Computed values

Compound & System & Method & Remark & Largest harmonic wavenumber of the hydrogen vibrations [cm-1] & Bader charge of H [e] \\
\hline
interstitial H in amorphous InGaZnO4 of low density (5.53 g/cm³) & charge -1, with H bonded to Ga at 1.61 Å, Zn at 1.71 Å, and 2.35 Å from the nearest O & r²SCAN & a learned potential made the glass; this method's wavenumbers just missed their lab check & 1865 & -0.44 \\